First-principles data

monoclinic ZrO2, Cr substituting for Zr (Cr_Zr), charge -1, spin 3/2, about C1 symmetry, nucleus: O with 1 Cr at 2.05 Å and 2 Zr at 2.06 to 2.14 Å, 2.05 Å from the atom with the most spin
functional: hybrid DFT (HSE06)
isotropic ¹⁷O hyperfine coupling a: 3.59 MHz
axial ¹⁷O hyperfine coupling b (A∥ = a + 2b): 1.24 MHz
quadrupole coupling eQVzz/h of ¹⁷O: -2.66 MHz
field-gradient asymmetry η: 0.31
net spin on the atom (in its Voronoi cell): 0.009 electrons
net s spin on the atom (in its PAW sphere): -0.002 electrons

reactant complex of the gas-phase reaction CoCp2 + Si(OH)3(Si(OH)3) → Co(Si(OH)3)Cp + Si(OH)3(cyclo[CHCHCHCHCH]), doublet; second reactant: a molecular model of an oxygen vacancy, which is an Si-Si bond; surface modeled: silica
functional: ωB97X-D3(BJ)
entropy at 298 K and 1 bar relative to the separated reactants: -177.4 J/(mol K)
total Hirshfeld charge on the first reactant's atoms: 0.08 e
net spin population on the first reactant's atoms: 1.00

hexagonal SiC in P6_3mc, V on Si's site at the Si core of the Frank partial of vacancy type, 4H polytype, b = 1/4[0001], ξ along ⟨11-20⟩, faulted (0001) plane, lowest-energy core among those searched, 12.3 Å line length per defect
functional: DFT (r2SCAN)
remark: this method missed its lab check in Si
binding energy to the dislocation (positive if they attract, Fermi level 0.57 eV above the valence band): 1.15 eV
binding energy to the dislocation (positive if they attract, Fermi level 1.74 eV above the valence band): 1.38 eV

reaction Co(tmeda)Cl2* → Co(CH3N(CH2)CH2CH2N(CH3)CH3)Cl2* + H* on Co/Si-terminated CoSi(100) precovered with 5.1 CH3 per nm², 1.56 nm² cell, tmeda: tetramethylethylenediamine
functional: rev-vdW-DF2
remark: this method missed its lab check on clean surfaces' barriers; the barrier may be too low, as DFT didn't follow the whole path; the clean surface was searched harder than the layer; it binds differently on the clean surface
energy of the transition state less that on the clean surface, both relative to the gas: 2.24 eV